Computed values

compound; system; theory; remark; result
self-supporting (101)-cut sheet of tetragonal anatase (I41/amd) TiO₂ made up of 6 layers of cations; 2×1 cell, bare, doped with 2 Gd for Ti and 1 O vacancy per 39 Å² cell, dopants in the middle layers; PBEsol on r2SCAN+rVV10 geometries; not checked against measurements; "solution energy (taking up bixbyite Gd2O3 and giving off rutile TiO2) 0.939 eV per Gd; magnitude of the change on doping in the vacuum-level step 0.24 eV"
slab model of the orthorhombic Pca21 ZrO₂ (010) surface (free-standing, 6 cation layers); polar axis c, 2×1 cell, bare, doped with 2 Gd for Zr and 1 O vacancy per 54 Å² cell, dopants in the second cation layer; LDA on r2SCAN+rVV10 geometries; "not checked against measurements; the doped film is only metastable"; "solution energy (taking up bixbyite Gd2O3 and giving off monoclinic ZrO2) -0.053 eV per Gd; change on doping in the vacuum-level step (face near the dopants minus far face) 0.26 eV"
slab model of the monoclinic Hf₀.₅Zr₀.₅O₂ (111) surface (P21/c, free-standing, 6 cation layers); Hf and Zr in alternate planes, bare, doped with 2 Gd for Hf and 1 O vacancy per 49 Å² cell, dopants in the outermost cation layer; r2SCAN+rVV10; not checked against measurements; "solution energy (taking up bixbyite Gd2O3 and giving off monoclinic HfO2) -0.436 eV per Gd; change on doping in the vacuum-level step (face near the dopants minus far face) -0.34 eV"